crystal	space group	system	functional	remark	smallest-magnitude principal value of the ¹⁷O hyperfine tensor [MHz]	oxygen-17 hyperfine interaction tensor eigenvalue with the middle absolute value [MHz]	¹⁷O A-tensor eigenvalue of largest magnitude [MHz]	core-polarization contribution to the ¹⁷O isotropic hyperfine coupling constant [MHz]
HfO2	No. 29	N_O, charge 0, spin 1/2, on the O site with 3 Hf at a mean 2.10 Å, about C1 symmetry, nucleus: O with 4 Hf at 2.13 to 2.24 Å, 2.78 Å from the atom with the most spin	HSE06	the electron may be partly the host's own	-6.51	-6.57	-19.1	3.13
quartz (SiO2)	No. 154	(H_i + V_Si) complex, charge +1, spin 1, about C1 symmetry, nucleus: O with 1 O at 1.21 Å, part of the defect, 1.21 Å from the atom with the most spin	HSE06	-	54.8	-78.6	-81.5	72.7